First-principles data

* amorphous SiO2 film surface with an areal OH density of 4.1/nm², reaction O-H* + Hf(MeCp)2Me2 → O-Hf(MeCp)2Me* + CH4 (Hf(MeCp)2Me2 = dimethylbis(methylcyclopentadienyl)hafnium) at a full inhibitor layer of acetic acid (bound by AcOH + OH* → C2H3O2* + H2O; 3.4 per nm²), less one molecule per cell,, 1.45 nm² surface unit cell, gas-phase pressure of 10 Pa: transition-state theory on rev-vdW-DF2//r²SCAN+rVV10 (remark: not checked against measurements; one patch of a glass that a learned potential made; the separated products may be too high; the slab has a lower form; with estimated vibrations) activation energy from the local Arrhenius slope for gaseous product desorption at 250 °C 0.10 eV, common logarithm of k_des in s⁻¹ for the volatile product at 250 °C 12.0
* hydroxylated monoclinic HfO2(-111), with 2.3 terminal OH and 2.3 bridging OH per nm², reaction O-H* + HfCl4 → O-HfCl3* + HCl, 1.31 nm² cell, gas at 10 Pa: transition-state theory on ωB97M-V//r²SCAN+rVV10 (remark: not checked against measurements; with estimated vibrations) activation energy from the local Arrhenius slope for gaseous product desorption at 250 °C 0.59 eV, common logarithm of k_des in s⁻¹ for the volatile product at 250 °C 10.7
* NH2/NH-terminated amorphous Si3N4 (4.3 NH2/nm², 4.3 NH/nm²), reaction N-H* + SiMe(NMe2)3 → N-SiMe(NMe2)2* + HNMe2 (SiMe(NMe2)3 = tris(dimethylamino)(methyl)silane), 1.16 nm² surface unit cell, gas-phase pressure of 10 Pa: transition-state theory on HSE06-D3(BJ)//r²SCAN+rVV10 (remark: not checked against measurements; its edge-sharing tetrahedra may be unusually reactive; one patch of a glass that a learned potential made; the slab has a lower form) activation energy from the local Arrhenius slope for gaseous product desorption at 250 °C 0.38 eV, common logarithm of k_des in s⁻¹ for the volatile product at 250 °C 12.5
* amorphous Al2O3 film surface with an areal OH density of 7.2/nm², reaction [C2H3O2]* + Mo(MeCp)(CO)2(NO) → [C2H3O2]Mo(MeCp)(CO)(NO)* + CO (Mo(MeCp)(CO)2(NO) = dicarbonyl(methylcyclopentadienyl)(nitrosyl)molybdenum) at a full inhibitor layer of acetic acid (bound by AcOH + OH* → C2H3O2* + H2O; 5.4 per nm²), less one molecule per cell,, 1.11 nm² surface unit cell, gas-phase pressure of 10 Pa: transition-state theory on rev-vdW-DF2//r²SCAN+rVV10 (remark: not checked against measurements; one patch of a glass that a learned potential made; the reference layer relaxed to a lower form; the slab has a lower form; with estimated vibrations) activation energy from the local Arrhenius slope for gaseous product desorption at 250 °C 0.09 eV, common logarithm of k_des in s⁻¹ for the volatile product at 250 °C 13.0